formula, symmetry, system, method, remark, result
V4Co5Sb5, I-4, -, DFT-r2SCAN, doubtful, electron effective mass 1.20 m_e
ordered Cd0.625Hg0.375S, "P3m1, no. 156", "ordered, space group P3m1, 25% unlike pairs", PET-OMat-S (machine-learned potential), -, ΔE_f -0.45 eV per atom
Au2HgSiSe4, "I-42m, no. 121", -, DFT-PBEsol, -, ΔE_f -0.11 eV per atom
Sr4TiGeO8, Cmmm, -, HSE06+BSE, -, binding energy E_bind of the lowest momentum-direct exciton 0.779 eV; excitation energy of the lowest-lying bright excitonic state 3.864 eV; n at 589 nm including e–h interaction 2.137
intermetallic MgFe2Pd9, "I4/mmm, no. 139", "ordered, space group I4/mmm, 67% unlike pairs", DFT-PBEsol, -, ΔE_f -0.21 eV per atom
sodium terbium sulfide NaTbS2, "R-3m, no. 166", -, DFT-PBEsol, -, total magnetic moment per atom 1.50 Bohr magnetons per atom
magnesium thallium phosphide MgTl2P2, "P63/mmc, no. 194", -, MS1, -, theoretical band gap 0.00 eV
AlP5N5As, "P-6m2, no. 187", -, HSE06+D3(BJ), -, average DOS within approximately ±0.4 eV of the Fermi level 0.318 states/eV per atom